Computed values

DFT (r2SCAN) predicts that a Zn atom (bonded to 4 O at 1.89 to 1.99 Å) in amorphous multicomponent oxide with In, Ga and Zn cations in a mole ratio of 1:1:2 (defect-free, melt-quenched sample 5) (remark: such values missed their lab check; a learned potential made the glass) has a quadrupole coupling C_Q of ⁶⁷Zn of 18.2 MHz and a field-gradient asymmetry η of 0.82.